Si2GeN4(010) surface (space group P21/m), 4.4 Å thick layer by DFT-PBEsol => mean distance to the nearest neighbour 1.700 Å, distance between the film's outermost nuclei 3.671 Å, shortest distance between two atoms 1.615 Å
chalcopyrite AlAgS2(110) surface, 4.0 Å thick layer by DFT-PBEsol => mean distance to the nearest neighbour 2.264 Å, distance between the film's outermost nuclei 3.056 Å, shortest distance between two atoms 2.207 Å
Cd3Mg3S3Te2Se(10-10) surface (space group P31m), 19.5 Å thick layer by DFT-PBE => mean distance to the nearest neighbour 2.537 Å, distance between the film's outermost nuclei 18.25 Å, shortest distance between two atoms 2.382 Å
InGaAsSb(11-20) surface (space group P3m1), 8.6 Å thick layer by DFT-PBEsol => mean distance to the nearest neighbour 2.537 Å, distance between the film's outermost nuclei 7.036 Å, shortest distance between two atoms 2.420 Å
Sn2Cr(0001) surface (space group P6222), 12.4 Å thick layer by DFT-PBEsol => mean distance to the nearest neighbour 2.814 Å, distance between the film's outermost nuclei 10.21 Å, shortest distance between two atoms 2.732 Å
NbOI2 (space group C2), sheet, thickness of 2 layers by PBE+D3(BJ) => mean distance to the nearest neighbour 2.347 Å, height between the outermost atoms 11.93 Å, mean spacing of the layers 7.331 Å
NdB6(110) surface (space group Pm-3m), 8.7 Å thick layer by DFT-PBEsol => mean distance to the nearest neighbour 1.844 Å, distance between the film's outermost nuclei 7.551 Å, shortest distance between two atoms 1.630 Å
RuMoP(10-10) surface (space group P-62m), 5.2 Å thick layer by DFT-PBE => mean distance to the nearest neighbour 2.385 Å, distance between the film's outermost nuclei 3.752 Å, shortest distance between two atoms 2.304 Å
Al2Ga3As5(11-20) surface (space group R3m), 4.1 Å thick layer by DFT-PBE => mean distance to the nearest neighbour 2.423 Å, distance between the film's outermost nuclei 2.530 Å, shortest distance between two atoms 2.414 Å
MoHfAs2(010) surface (space group Imm2), 7.1 Å thick layer by DFT-PBEsol => mean distance to the nearest neighbour 2.575 Å, distance between the film's outermost nuclei 5.799 Å, shortest distance between two atoms 2.469 Å
In2PAs(11-20) surface (space group R3m), 10.6 Å thick layer by DFT-PBEsol => mean distance to the nearest neighbour 2.563 Å, distance between the film's outermost nuclei 9.159 Å, shortest distance between two atoms 2.506 Å
half-Heusler NiLuSb(110) surface (space group F-43m), 10.9 Å thick layer by DFT-PBEsol => mean distance to the nearest neighbour 2.599 Å, distance between the film's outermost nuclei 8.941 Å, shortest distance between two atoms 2.504 Å
β-MgAgSb(100) surface (space group P4/nmm), 6.7 Å thick layer by DFT-PBE => mean distance to the nearest neighbour 2.761 Å, distance between the film's outermost nuclei 5.499 Å, shortest distance between two atoms 2.692 Å
AlSc3N4(100) surface (space group I4/mmm), 4.4 Å thick layer by DFT-PBEsol => mean distance to the nearest neighbour 2.050 Å, distance between the film's outermost nuclei 2.437 Å, shortest distance between two atoms 1.978 Å
ZnMgF4(100) surface (space group P-421m), 7.1 Å thick layer by DFT-PBE => mean distance to the nearest neighbour 1.975 Å, distance between the film's outermost nuclei 6.811 Å, shortest distance between two atoms 1.937 Å
cinnabar HgTe (space group P3121), (10-10) surface, 9.6 Å film by DFT-PBE => mean distance to the nearest neighbour 2.749 Å, distance between the film's outermost nuclei 9.138 Å, shortest distance between two atoms 2.710 Å
Ga2AsN(010) surface (space group Cm), 5.3 Å thick layer by DFT-PBEsol => mean distance to the nearest neighbour 2.024 Å, distance between the film's outermost nuclei 4.522 Å, shortest distance between two atoms 1.854 Å
SnCSi(11-20) surface (space group P3m1), 3.6 Å thick layer by DFT-PBEsol => mean distance to the nearest neighbour 2.014 Å, distance between the film's outermost nuclei 2.808 Å, shortest distance between two atoms 1.799 Å
BN (space group P-6m2), sheet, thickness of 4 layers by rev-vdW-DF2 => mean distance to the nearest neighbour 1.449 Å, height between the outermost atoms 9.793 Å, mean spacing of the layers 3.264 Å
Al4GaP4As(11-20) surface (space group R3m), 5.8 Å thick layer by DFT (r2SCAN) => mean distance to the nearest neighbour 2.346 Å, distance between the film's outermost nuclei 4.481 Å, shortest distance between two atoms 2.314 Å
NbTiCN(110) surface (space group P4/mmm), 4.3 Å thick layer by DFT-PBEsol => mean distance to the nearest neighbour 2.076 Å, distance between the film's outermost nuclei 2.289 Å, shortest distance between two atoms 2.017 Å
CdSr, (110) film, ≈11 Å thick, Sr → La substitution at the outermost Sr sites by DFT-PBEsol => mean distance to the nearest neighbour 3.290 Å, height between the outermost atoms 8.240 Å, distance from a replaced site to the nearest atom of the rest of the film 3.208 Å
PtAl2 (space group I4/mcm), (100) surface, 12.2 Å film by DFT-PBE => mean distance to the nearest neighbour 2.580 Å, distance between the film's outermost nuclei 10.47 Å, shortest distance between two atoms 2.521 Å
ZnCo(10-10) surface (space group P63/mmc), 4.5 Å thick layer by DFT-PBE => mean distance to the nearest neighbour 2.407 Å, distance between the film's outermost nuclei 2.772 Å, shortest distance between two atoms 2.317 Å
Pd2As(10-10) surface (space group P-62m), 17.3 Å thick layer by DFT (r2SCAN) => mean distance to the nearest neighbour 2.503 Å, distance between the film's outermost nuclei 15.51 Å, shortest distance between two atoms 2.407 Å
orthorhombic GaLaO3(001) surface (space group Pnma), 11.0 Å thick layer by DFT-PBEsol => mean distance to the nearest neighbour 2.035 Å, distance between the film's outermost nuclei 10.12 Å, shortest distance between two atoms 1.889 Å
PdCo(11-20) surface (space group P-6m2), 8.0 Å thick layer by DFT-PBEsol => mean distance to the nearest neighbour 2.422 Å, distance between the film's outermost nuclei 6.854 Å, shortest distance between two atoms 2.310 Å
Mn2LaSi2(101) surface (space group I4/mmm), 11.3 Å thick layer by DFT-PBE => mean distance to the nearest neighbour 2.499 Å, distance between the film's outermost nuclei 10.17 Å, shortest distance between two atoms 2.320 Å
Rh2Th(10-10) surface (space group P63/mmc), 12.1 Å thick layer by DFT (r2SCAN) => mean distance to the nearest neighbour 2.680 Å, distance between the film's outermost nuclei 10.80 Å, shortest distance between two atoms 2.497 Å
NbTaTe8(100) surface (space group P422), 19.4 Å thick layer by DFT-PBEsol => mean distance to the nearest neighbour 2.862 Å, distance between the film's outermost nuclei 17.17 Å, shortest distance between two atoms 2.832 Å
TaLaBa2O6(010) surface (space group C2/m), 12.1 Å thick layer by DFT-PBEsol => mean distance to the nearest neighbour 2.146 Å, distance between the film's outermost nuclei 11.27 Å, shortest distance between two atoms 1.851 Å
ZnO, (10-10) film, ≈8 Å thick, O → S substitution at the outermost O sites by DFT-PBEsol => mean distance to the nearest neighbour 2.000 Å, height between the outermost atoms 7.945 Å, distance from a replaced site to the nearest atom of the rest of the film 2.191 Å